r2SCAN gives CaPaSb2 (#123) a shear modulus of 33 GPa and a Young's modulus of 84 GPa.
r2SCAN predicts that MgPt(BO3)2 (R-3) has a bulk modulus of 165 GPa.
r2SCAN predicts that CoNi4Sb4Te (P3m1) has a theoretical band gap of 0.00 eV.
G0W0@r2SCAN (with r2SCAN's spin-orbit coupling added) gives BiLaOS2 (#129) a theoretical least direct gap by G0W0 with spin-orbit coupling of 0.83 eV and a theoretical excess of the least direct gap over the band gap by G0W0 with spin-orbit coupling of 0.00 eV.